First-principles data

Within DFT (LDA), CoSc$_{6}$Te$_{2}$ (#189) is found to have an average volume per atom of 20.0 Å³/atom. Within DFT-PBEsol, AlBe$_{2}$Ir (#225) is found to have an average volume per atom of 10.9 Å³/atom.